Task: estimate the DFT (PBEsol) result for Mg3CuO4 (space group Pm-3m) (-0.5% biaxial strain in the (001) plane).
Answer: volume 9 Å³/atom

Q: What does DFT (r2SCAN) give for CsRbPtI6 (space group F-43m)?
A: The calculated smallest direct gap is 0.704 eV.

Task: estimate the SevenNet-0 (machine-learned potential) result for hexagonal AlBaCl₂GaO₃ (space group P6̄2c).
Answer: elastic constant C44 13.50 GPa, Poisson's ratio (Hill average) 0.257, longitudinal speed of sound in a polycrystal 4.273 km/s, transverse speed of sound in a polycrystal 2.444 km/s and elastic Debye temperature 310.3 K

Task: estimate the hybrid DFT (HSE06) result for tetragonal O₂Ti (space group P4₂/mnm) (using the SnO₂ cell parameters).
Answer: calculated smallest direct gap 2.804 eV
As measured, unstrained O2Ti (rutile, P42/mnm) has a smallest direct gap of 3.2 eV.

Task: estimate the SevenNet-0+D3(BJ) (machine-learned potential) result for orthorhombic ordered Sn₀.₂₅Ge₀.₅Si₀.₂₅O₂ (space group Cmm2).
Answer: formation energy -2.0 eV/atom

Q: What does PET-OMat-S (machine-learned potential) give for NbWAl6 (space group P4/mmm) (at 12 GPa)?
A: The lowest optical phonon at the zone centre (negative if imaginary) is 129.8 cm⁻¹.

Task: estimate the Stillinger-Weber (force field) result for tetragonal ordered ZnS₀.₅Te₀.₅ (space group P4̄m2) (biaxially strained by -1.5% in the (110) plane) (remark: without LO-TO splitting).
Answer: highest zone-center phonon 428 cm-1

Task: estimate the DFT (r2SCAN) result for monoclinic AsO₈TaY₂ (space group Cm) ((100)-plane biaxial strain: -3%, cell clamped out of plane).
Answer: electron effective mass 1.54 m_e

Q: What does DFT (PBE) give for hexagonal CrN (space group P6̄m2) (biaxially strained by +2.4% in the (112̄0) plane)?
A: The calculated band gap is 0.0 eV.

Q: What does MS2 give for SiSn (space group P63mc) (remark: doubtful: it includes the strain energy of another functional's geometry)?
A: The energy relative to the Cm structure is -205.6 meV/atom.

Task: estimate the DFT (PBEsol) result for cubic GeTi (space group F4̄3m) (using the SnGe cell parameters) (remark: without LO-TO splitting).
Answer: highest zone-center phonon 192 cm-1

Q: What does vdW-DF2 give for tetragonal N₂NiPb₂ (space group I4/mmm) (under 12 GPa)?
A: The volume is 17 Å³/atom.